DFT (r2SCAN) run on Ni3ZnGa2 (P4/mmm) finished: lightness (L*) = 72, a* value = 3, b* = 7, colour coordinate C* (CIELAB) = 8
DFT (r2SCAN) run on Mg3In3Sn2 (Pmmm) (remark: metallic, and in good metals electrons carry most of the heat) finished: ratio of bulk to shear moduli (K/G) = 8.74, P-wave velocity V_P = 3.09 km/s, v_t = 0.97 km/s, mean acoustic wave velocity = 1.11 km/s, Θ_D = 115 K, κ_min = 0.34 W m-1 K-1
r2SCAN+rVV10 run on Tl3Pb2USe6 (C2/m) finished: density-of-states mass of conduction electrons = 8.6 m0, CB effective density of states at 300 K = 6.3e+20 cm^-3, energy difference from the first conduction band to the next with the same spin = 0.01 eV, effective mass of holes = 2.0 m0, valence-band density-of-states effective mass = 2.3 m0, valence-band effective DOS at 300 K = 8.8e+19 cm^-3
r2SCAN+rVV10 shifted to the HSE06 gap run on C20H24CoN14O4 (P-1) finished: long-wavelength refractive index = 1.67, ion-clamped dielectric constant = 2.79, index of refraction at 589 nm = 1.69, optical anisotropy Δn in the long-wavelength limit = 0.235, birefringence value (Δn) at λ = 589 nm = 0.253, constringence = 45
r2SCAN+U+rVV10 run on titanium(III) bromide (P-1) finished: ∂E_g/∂p = -112 meV/GPa, calculated dE_g/d ln V = 1.82 eV, calculated logarithmic volume derivative of the minimum direct bandgap = 2.15 eV, log-log slope of magnetic moment versus volume = 0.08, bulk modulus −V(∂P/∂V) = 16.3 GPa
DFT (r2SCAN) run on Dy2Mn12P7 (P-6) finished: average Bader charge of Dy = 1.57 e, average Bader charge of Mn = 0.58 e, average Bader charge of P = -1.45 e
r2SCAN+rVV10 shifted to the HSE06 gap run on Rb2Li2PaS4 (C2/m) finished: principal refractive index at 589 nm (axis inclined 5° to c) = 2.04, principal refractive index at 589 nm (30° from b) = 2.14, refractive index at 589 nm in a direction 33° from the a axis = 2.14
DFT (r2SCAN) run on Sr5(BO3)3Br (C2221) finished: second-order elastic constant C11 = 161 GPa, second-order elastic constant C12 = 45.4 GPa, second-order elastic constant C13 = 59.0 GPa, second-order elastic constant C22 = 104 GPa, second-order elastic constant C23 = 54.2 GPa, second-order elastic constant C33 = 119 GPa